- Ca2PtIn8 (space group P4/mmm): r²SCAN ε2^inter(0.5 eV) 73, ε2^inter(0.75 eV) 66, ε2^inter(1 eV) 62, ε2^inter(1.25 eV) 47, ε2^inter(1.5 eV) 37, ε2^inter(2 eV) 21
- Y6Si2TeSe3 (space group C2/m): r2SCAN+rVV10 ε2^inter(0.5 eV) 5.9, ε2^inter(0.75 eV) 11, ε2^inter(1 eV) 5.6, ε2^inter(1.25 eV) 6.6, ε2^inter(1.5 eV) 8.2, ε2^inter(2 eV) 8.2
- SrCuAgSn2 (space group I-4m2): r²SCAN ε2^inter(3 eV) 12, ε2^inter(5 eV) 5.6
- YPt2Ge2 (space group C2/m): r²SCAN ε2^inter(0.5 eV) 25, ε2^inter(0.75 eV) 23, ε2^inter(1 eV) 26, ε2^inter(1.25 eV) 21, ε2^inter(1.5 eV) 17, ε2^inter(2 eV) 15
- HfRh2Ir (space group P4/mmm): r²SCAN ε2^inter(3 eV) 25, ε2^inter(5 eV) 13
- BaTi8S16 (space group P-3m1): r2SCAN+rVV10 ε2^inter(0.5 eV) 0.25, ε2^inter(0.75 eV) 0.49, ε2^inter(1 eV) 6.5, ε2^inter(1.25 eV) 6.3, ε2^inter(1.5 eV) 6.4, ε2^inter(2 eV) 9.4
- Ba2AgSn6 (space group P-3m1): r²SCAN ε2^inter(0.5 eV) 89, ε2^inter(0.75 eV) 37, ε2^inter(1 eV) 33, ε2^inter(1.25 eV) 25, ε2^inter(1.5 eV) 20, ε2^inter(2 eV) 20
- TaNi4B2 (space group Cmmm): r²SCAN ε2^inter(3 eV) 13, ε2^inter(5 eV) 7.2
- Sc2SbP (space group P6_3/mmc): r²SCAN ε2^inter(0.5 eV) 15, ε2^inter(0.75 eV) 15, ε2^inter(1 eV) 13, ε2^inter(1.25 eV) 9.8, ε2^inter(1.5 eV) 9.3, ε2^inter(2 eV) 12
- Fe2Zn (space group Cmcm): r²SCAN ε2^inter(3 eV) 14, ε2^inter(5 eV) 5.9
- Ni5IrZn4 (space group P4/mmm): r²SCAN ε2^inter(0.5 eV) 114, ε2^inter(0.75 eV) 53, ε2^inter(1 eV) 36, ε2^inter(1.25 eV) 30, ε2^inter(1.5 eV) 24, ε2^inter(2 eV) 19
- LaY2ScAs4 (space group P2/m): r2SCAN+rVV10 ε2^inter(3 eV) 10, ε2^inter(5 eV) 9.4
- PrPt2 (space group Fd-3m): r²SCAN ε2^inter(0.5 eV) 56, ε2^inter(0.75 eV) 60, ε2^inter(1 eV) 56, ε2^inter(1.25 eV) 28, ε2^inter(1.5 eV) 30, ε2^inter(2 eV) 30
- Ca2Rh5ZnB2 (space group P4/mbm): r²SCAN ε2^inter(3 eV) 10, ε2^inter(5 eV) 6.7
- Ti6RhAu (space group Pm-3): r²SCAN ε2^inter(3 eV) 12, ε2^inter(5 eV) 7.7
- LaBiScO2 (space group Cmcm): r²SCAN ε2^inter(3 eV) 7.1, ε2^inter(5 eV) 4.7
- Y8Bi3Te4Se (space group R-3m): r2SCAN+rVV10 ε2^inter(3 eV) 8.5, ε2^inter(5 eV) 8.8
- Zr4CoBi2 (space group I4/mcm): r²SCAN ε2^inter(0.5 eV) 38, ε2^inter(0.75 eV) 37, ε2^inter(1 eV) 32, ε2^inter(1.25 eV) 29, ε2^inter(1.5 eV) 25, ε2^inter(2 eV) 20
- Sr3Ag2Au3 (space group Cmcm): r²SCAN ε2^inter(0.5 eV) 75, ε2^inter(0.75 eV) 47, ε2^inter(1 eV) 29, ε2^inter(1.25 eV) 24, ε2^inter(1.5 eV) 15, ε2^inter(2 eV) 14
- LaNi2GaGe (space group P4/nmm): r²SCAN ε2^inter(3 eV) 9.9, ε2^inter(5 eV) 8.3
- YMo2Ge2C (space group P4/mmm): r²SCAN ε2^inter(3 eV) 17, ε2^inter(5 eV) 11
- Er2CuGe6 (space group Amm2): r²SCAN ε2^inter(0.5 eV) 81, ε2^inter(0.75 eV) 76, ε2^inter(1 eV) 53, ε2^inter(1.25 eV) 35, ε2^inter(1.5 eV) 31, ε2^inter(2 eV) 24
- HfAsSe (space group Immm): r²SCAN ε2^inter(3 eV) 12, ε2^inter(5 eV) 11
- MgZr4Zn (space group P4/mmm): r²SCAN ε2^inter(3 eV) 15, ε2^inter(5 eV) 6.4
- Ag5Au2Zn (space group Pbam): r²SCAN ε2^inter(0.5 eV) 65, ε2^inter(0.75 eV) 33, ε2^inter(1 eV) 13, ε2^inter(1.25 eV) 6.7, ε2^inter(1.5 eV) 4.3, ε2^inter(2 eV) 2.3
- Pd3Se (space group Immm): r²SCAN ε2^inter(0.5 eV) 49, ε2^inter(0.75 eV) 28, ε2^inter(1 eV) 23, ε2^inter(1.25 eV) 24, ε2^inter(1.5 eV) 22, ε2^inter(2 eV) 20
- NdMgCu4 (space group F-43m): r²SCAN ε2^inter(0.5 eV) 77, ε2^inter(0.75 eV) 64, ε2^inter(1 eV) 44, ε2^inter(1.25 eV) 35, ε2^inter(1.5 eV) 31, ε2^inter(2 eV) 16
- Zr3Al (space group Pmmn): r²SCAN ε2^inter(0.5 eV) 80, ε2^inter(0.75 eV) 56, ε2^inter(1 eV) 44, ε2^inter(1.25 eV) 39, ε2^inter(1.5 eV) 29, ε2^inter(2 eV) 26
- Ni2Rh (space group Cmcm): r²SCAN ε2^inter(0.5 eV) 80, ε2^inter(0.75 eV) 72, ε2^inter(1 eV) 57, ε2^inter(1.25 eV) 50, ε2^inter(1.5 eV) 41, ε2^inter(2 eV) 29
- IrPd3Ge2 (space group Ibam): r²SCAN ε2^inter(0.5 eV) 19, ε2^inter(0.75 eV) 17, ε2^inter(1 eV) 13, ε2^inter(1.25 eV) 13, ε2^inter(1.5 eV) 15, ε2^inter(2 eV) 28
- Mg3PtIn3 (space group P63/mmc): r²SCAN ε2^inter(0.5 eV) 88, ε2^inter(0.75 eV) 70, ε2^inter(1 eV) 49, ε2^inter(1.25 eV) 45, ε2^inter(1.5 eV) 37, ε2^inter(2 eV) 26
- maslovite (BiPtTe): r2SCAN+rVV10 ε2^inter(3 eV) 17, ε2^inter(5 eV) 7.9